Crystal & Space group & Method & Theoretical density [g cm⁻³] & Energy relative to competing phases [meV atom⁻¹] & E_coh [eV/atom] & DOS at EF [per eV per atom] \\
\hline
orthorhombic AgAuRu₂Se₅ & Pca2₁ & r²SCAN+rVV10 & 9.08 & 73 & 4.09 & 0.17 \\